DFT results

surface dissociation step HfNCl3* + * → HfNCl2* + Cl* on Hf/N-terminated HfN(100) | RPBE//rev-vdW-DF2 (remark: the program warned about an electronic state) | reaction barrier measured from the adsorbed reactant 0.58 eV
breakdown of Ni(CO)4 already adsorbed on Ni/Si-terminated NiSi(111) into Ni(CO)3* and CO* | harmonic transition-state theory on RPBE//rev-vdW-DF2 (remark: the reactant is unbound in this method, so this means little) | 200 °C forward rate constant, log10(k/s⁻¹) 10.9 | 300 °C forward rate constant, log10(k/s⁻¹) 11.3 | 400 °C forward rate constant, log10(k/s⁻¹) 11.5
amorphous form of InGaZnO4, Ga atom (bonded to 5 O; 3.84 Å from the defect) at an O vacancy (charge +2; the missing O was bonded to 2 In and 1 Zn; nearest metals Zn at 2.0 Å, In at 2.1 Å, In at 2.3 Å, Zn at 2.7 Å and Zn at 3.1 Å) | r2SCAN meta-GGA (remark: such values missed their lab check; a learned potential made the glass; the sign means little, as η is near 1) | ⁷¹Ga quadrupolar coupling constant C_Q 18.6 MHz | EFG asymmetry parameter η 0.92
hexafluorobutadiene adsorbed on hydroxylated α-Al2O3(0001), with 15.3 bridging OH per nm², molecular adsorption, coverage 0.73 nm⁻² | r2SCAN+rVV10 | net Bader charge of the adsorbate -0.04 e | adsorption-induced vacuum level shift 0.08 eV
the gas-phase ion-pair formation e⁻ + SiH2BrI → SiH2I⁺ + Br⁻ + e⁻ | CCSD(T)//ωB97X-D3(BJ) (remark: not checked against measurements) | 0 K thermochemical threshold energy 8.17 eV
outward carbon transport at the (100)-oriented iridium surface, 1.7 carbon atoms per square nanometer, reaching the best surface site from the best buried site no deeper than 2.15 Å | BEEF-vdW on rescaled rev-vdW-DF2 geometries (remark: the real surface reconstructs, unlike this one) | overall ΔE‡ (no ZPE correction) 0.12 eV
amorphous In-Ga-Zn oxide (In:Ga:Zn = 2:2:1), O atom (bonded to 1 In and 2 Ga; 3.50 Å from the defect) at interstitial H (charge -1; as a hydroxyl; nearest metals Zn at 2.4 Å, Zn at 2.5 Å, In at 2.8 Å, In at 2.9 Å and In at 2.9 Å) | HSE06 on r2SCAN geometries (remark: such values missed their lab check; a learned potential made the glass; metals trap two of the electrons, and in HSE06 such forms are almost never as stable as charge +1; includes a lasting rearrangement of the glass) | electric quadrupole coupling constant C_Q of the O-17 nucleus 4.92 MHz
β-Si3N4(0001) surface terminated with 6.0 OH and 6.0 NH per nm², band of the Si-O stretch of OH bonded to Si (mixed with the antisymmetric Si-N stretch of NH bonded to two Si; motion of the slab's own bonds; 15 modes per cell), 1.5 nm² surface cell | GGA-PBEsol (remark: not checked against measurements) | out-of-plane IR intensity per cell 270 km/mol
diamond cubic Si (space group Fd-3m), Re on Si's site | DD-RSH-CAM (remark: a charge may not be stable) | max. stable charge state q 1 e
HF adsorbed at 4.1 nm⁻² on hydroxylated bixbyite Y2O3(111) bearing 3.1 bridge-bonded OH per nm², removal of one surface atom as YF3(g), 1.94 nm² supercell | HSE06//r2SCAN+rVV10 (remark: not checked against measurements; an upper bound) | E_rem, lowest value among the sites found, any ligands sourced from the surface 5.28 eV
electron-impact fragmentation of WH3 gas into a rearranged WH2⁺ cation and the atomic anion H⁻ | r2SCAN-D4//ωB97X-D3(BJ) (remark: not checked against measurements) | 0 K thermochemical threshold energy 10.63 eV
Cu2O(100) with 5.6 bridging OH per nm² (a model of copper's native oxide), reaction O-H* + MoOCl4 → O-MoOCl3* + HCl, 1.43 nm² cell, gas at 10 Pa | transition-state theory on r2SCAN+rVV10 (remark: this method missed its lab check on sticking probabilities; a spin crossing wasn't calculated; with estimated vibrations) | log10(k_rev/s⁻¹) at 250 °C 11.8 | log10 of the reaction probability at 250 °C 0.0
Li2PdAl (space group F-43m, cubic), cell and coordinates from the r²SCAN meta-GGA | r2SCAN + Boltzmann transport with a constant mean free path (remark: this method missed its lab check; the mean Hall coefficient's sign depends on the scattering that is assumed; the bands' parts of the mean Hall coefficient nearly cancel, so unequal scattering could change even its sign) | ordinary RH (295 K, B → 0) -0.061 ×10⁻¹⁰ m³/C
low quartz (SiO2), carbon atom occupying an oxygen lattice site next to a phosphorus atom occupying a silicon lattice site, charge 0, spin 1/2, about C1 symmetry, nucleus: O with 1 P at 1.57 Å and 1 Si at 1.64 Å, 2.65 Å from the atom with the most spin | HSE06 hybrid DFT | isotropic ¹⁷O HFCC -27.4 MHz | oxygen-17 anisotropic hyperfine constant b, defined by A∥ = a + 2b -6.18 MHz | e²qQ/h for ¹⁷O -7.24 MHz | EFG asymmetry parameter η 0.26 | Voronoi spin population of the atom 0.037 electrons | s contribution to the site's PAW-sphere spin magnetisation 0.003 electrons
surface-hydroxylated m-HfO2(-111) (2.3 OH_t and 2.3 OH_br per nm²), F atom (bonded to Hf, and to Hf of the surface; one of 2 alike) of intact adsorbed HfF4, adsorbate coverage of 0.76 per nm² | HSE06 ΔSCF on r2SCAN+rVV10 geometries (remark: not checked against measurements) | F 1s binding energy minus that of F bonded to Hf in gaseous HfF4 -2.09 eV
bare TiN(100) surface, reaction Ru(chd)(CO)3 → C9H7O3Ru* + H* (by C-H scission, on the surface's metal atoms; Ru(chd)(CO)3 = tricarbonyl(1,3-cyclohexadiene)ruthenium) at a full inhibitor layer of acetylacetone (enol) (bound by Hacac → C5H7O2* + ½ H2; 3.4 per nm²), less one molecule per cell,, surface cell area 1.78 nm² | r2SCAN+rVV10 (remark: not checked against measurements; from a constrained structure, not a true saddle; its electronic state is in doubt) | surface reaction barrier starting from the adsorbed state 1.95 eV
bond cleavage in isolated SiH2(NiPr2)⁻ giving SiH2 + NiPr2⁻ | ωB97M-V//ωB97X-D3(BJ) (remark: not checked against measurements) | energy of dissociation at 0 K 3.24 eV
slab model of the orthorhombic Pca21 Hf0.5Zr0.5O2 (001) surface (free-standing, 6 cation layers), HCl coverage of 2 per 26 Å² on each side, polar axis along [001], Hf and Zr on alternating planes, faces identified by the as-cut polarization | r2SCAN+rVV10 (remark: not checked against measurements; the film left that phase as it relaxed, and what it became depends on the search; sensitive to the arrangement of H; the k-mesh can miss a band edge) | ionization potential E_vac − E_VBM at the positively polarized surface 8.00 eV | ionization energy of the negative polar surface 8.01 eV | χ (P⁺ surface) 4.08 eV | P− surface electron affinity 4.08 eV | calculated E_gap (counting any surface states) 3.93 eV
the reaction CH3C(C)CHC(C)C* → CH3C(C)CHCC* + C* on Ru(0001) | r2SCAN+rVV10//rev-vdW-DF2 (remark: the same calculation in rev-vdW-DF2 missed its lab check) | reaction barrier measured from the adsorbed reactant 0.95 eV
Cu(C2H3N3)(H2O)5²⁺ (aq), octahedral, doublet, ligand bound by 1 ring N, protonated at ring N; ligand, in any protonation state: 1,2,3-triazole | ωB97M-V/SMD//B3LYP-D4 with no outer waters | Wiberg bond index between Cu and the ring N of the ligand 0.26 | smallest Cu–O(water) Wiberg bond index (WBI) 0.07 | largest Cu–O(water) Wiberg bond index 0.18
gas-phase reaction SiEt4 + H2O → SiEt3(OH) + C2H6 | transition-state theory on CCSD(T)//PBE0-D3(BJ) (remark: not checked against measurements; the barrier from the reactants' complex may be much higher) | log10 of the pseudo-first-order rate constant in s⁻¹ at 100 Pa of co-reactant and 200 °C -21.1 | log10 of the pseudo-first-order rate constant in s⁻¹ at 100 Pa of co-reactant and 300 °C -16.9 | log10 of the pseudo-first-order rate constant in s⁻¹ at 100 Pa of co-reactant and 400 °C -13.9
one Ti dopant at a first-layer Cu lattice site of the Cu(111) slab | RPBE on rescaled rev-vdW-DF2 geometries (remark: the same calculation in rev-vdW-DF2 missed its lab check on pure metals) | Ti-for-Cu substitution energy vs. solid titanium and copper 0.51 eV | energy of the impurity at this site relative to the same kind of site 4.1 Å deep (negative means more stable here) 0.34 eV
Pd2Si (space group P-62m, hexagonal), interstitial nitrogen atom, N absorbed from N2 gas into its preferred site, coordinated to 2 Si | RPBE on rescaled r2SCAN geometries (remark: not checked against measurements) | solution energy E_sol excluding zero-point energy 2.23 eV | solution energy including r2SCAN zero-point energy 2.22 eV
Li4RhH5 (space group I4/mmm, tetragonal), cell and coordinates from the r²SCAN meta-GGA | GGA-PBEsol | ballistic-limit conductance per cross-sectional area, current crossing the (001) plane 0.419 ×10¹⁵ S/m² | ballistic-limit conductance per cross-sectional area, current crossing the (100) plane 0.388 ×10¹⁵ S/m² | ballistic-limit conductance per cross-sectional area, current crossing the (110) plane 0.370 ×10¹⁵ S/m² | ballistic-limit conductance per cross-sectional area, current crossing the (101) plane 0.431 ×10¹⁵ S/m² | ballistic-limit conductance per cross-sectional area, current crossing the (111) plane 0.439 ×10¹⁵ S/m²
a-SiO2 (low density) containing one interstitial Na atom, EF = Eg/2 above the VBM | r2SCAN meta-GGA (remark: not checked against measurements; the glass is a bond-switching model) | most stable charge state 1 e
RuAl(110)/Ti(0001) coincidence interface containing interstitial carbon, area per solute 1.26 nm², surface cell ratio 10:18, relative rotation 5.3°, residual Ti strain -2.2% / -4.2% | r2SCAN meta-GGA (remark: this method missed its lab check; an idealized interface, with no sites tried inside the Ti; a lower, rearranged form isn't counted; the conductor would break within itself first) | change in ideal work of separation per segregant atom, Rice-Wang thermodynamic model, segregant on the Ti fracture surface (negative if embrittling) 0.09 eV | change in ideal work of separation per area, solute remaining on the Ti surface 0.01 J/m2
the gas-phase reaction Ni(CO)3(py) → Ni(CO)3 + pyridine, py: pyridine | PBE0-D3(BJ) | Ni-N bond distance to the departing ligand in the reactant complex 2.058 Å | total Mayer-Wiberg bond order to the leaving ligand 0.18 | relaxed force constant of the dissociating bond 95 N/m | net Bader charge on the leaving group in the reactant 0.09 e | electronic bond dissociation energy without fragment relaxation 107 kJ/mol
bare Al(111), N atom (in C2H6N; bonded to 2 C, and to Al of the surface) of the adsorbed product of the step SiMe3(NMe2) → SiMe3* + NMe2*, coverage 0.91 per nm² | RPBE ΔSCF on r2SCAN+rVV10 geometries (remark: not checked against measurements; the product may have lower forms) | N 1s binding energy plus the adsorbate-free surface's work function, minus the 1s binding energy of N bonded to 2 C and one Si in gas-phase Me3SiNMe2 -2.28 eV
amorphous phase of In-Ga-Zn-O with 1:1:2 cation stoichiometry, O atom (bonded to 3 In and 1 Zn; 2.79 Å from the defect) at an O vacancy holding two H (charge +2; as one H on metal and a hydroxyl; the missing O was bonded to 3 In and 1 Zn; nearest metals Zn at 1.9 Å, In at 2.0 Å, In at 2.3 Å, In at 2.9 Å and Zn at 3.7 Å) | LAK on r2SCAN geometries (remark: such values missed their lab check; a learned potential made the glass) | electric quadrupole coupling constant C_Q of the O-17 nucleus 2.90 MHz
bare Mo(110), reaction MoOCl4 → MoCl4* + O* at a full inhibitor layer of acetylacetone (enol) (bound by Hacac → C5H7O2* + ½ H2; 3.3 per nm²), 1.54 nm² cell, gas at 10 Pa | transition-state theory on r2SCAN+rVV10 (remark: not checked against measurements; each molecule is taken to wait as the bound ion; from a constrained structure, not a true saddle; other bonds change too; the adsorbed precursor is ionized, so this holds only at about one per cell; the inhibitors move aside, over an unknown barrier; the product can fall back, so it assumes a further step that takes 1 s; with estimated vibrations) | log10 of the net turnover frequency in s⁻¹ at 250 °C, neglecting competing reactions -5.7 | log10 of the net turnover frequency in s⁻¹ at 400 °C, neglecting competing reactions -4.7 | log10 of the net turnover frequency in s⁻¹ at 550 °C, neglecting competing reactions -4.6
the reaction SiFN(CH3)2* → SiN(CH3)2* + F* on Ru/Si-terminated CsCl-type RuSi(110) | harmonic transition-state theory on optB88-vdW//rev-vdW-DF2 (remark: the same calculation in rev-vdW-DF2 missed its lab check on barriers) | 200 °C forward rate constant, log10(k/s⁻¹) 5.2 | 300 °C forward rate constant, log10(k/s⁻¹) 6.8 | 400 °C forward rate constant, log10(k/s⁻¹) 7.9 | log10 of the reverse rate coefficient in s⁻¹ per surface site at 300 °C, for unit coverages of the reacting species 11.2
4H-SiC (space group P63mc), Ag on C's site, 4H polytype, hexagonal (h) C site, charge +3 | r2SCAN + T-matrix (remark: not checked against measurements; the defect's scattering is probably a little low; a weak resonance can come from the cell's size) | phonon frequency at the scattering resonance 1.8 THz